DFT results

Crystal & Space group & Method & Theoretical band gap [eV] \\
\hline
AgBiOTe & P4/nmm & HSE & 0.57 \\